La4Te3SeS3 (C2) by PET-OMAD-S+D3(BJ) (machine-learned potential) → ΔHf -1.6 eV per atom
cobalt monosilicide (C2/m) by LDA → electronic DOS in a window of about ±0.2 eV centered on the Fermi energy 0.369 states/eV per atom, average electron speed at the Fermi level 2.394 10⁵ m/s, relative total energy (P213 phase taken as zero) 95.84 meV atom⁻¹
barium peroxide (Cmcm), -3.6% [010] uniaxial strain, lateral dimensions fixed by GAM (remark: doubtful: it relaxed to a cell whose proportions differ from the given one's by over 8%) → static dielectric constant ε0 8 [experiment: unstrained BaO2 (I4/mmm): static permittivity = 10.7 (298 K, at 2 MHz)]
TaPt (Cmcm), -1.5% biaxial strain in the (010) plane by PBEsol → lowest q = 0 optical phonon frequency ν_opt (minus sign if imaginary) 89.90 cm⁻¹
Pb2CdSn2S5 (R-3m), (0001) plane strained biaxially by +1.5%, remaining dimensions unchanged by r²SCAN+rVV10 → energy relative to the unstrained structure 4.808 meV atom⁻¹, mean in-plane stress (negative in compression) 2.063 GPa
BaRh3B2 (P6/mmm), -2% (0001) biaxial strain by PBEsol → mean atomic volume 13 Å3/atom
sodium cadmium phosphate (I-4) by PBEsol → calculated smallest valence-to-conduction band gap at the same k-point 3.697 eV
InGa4N5 (Imm2) by PET-OMat-S (machine-learned potential) → bulk modulus 153 GPa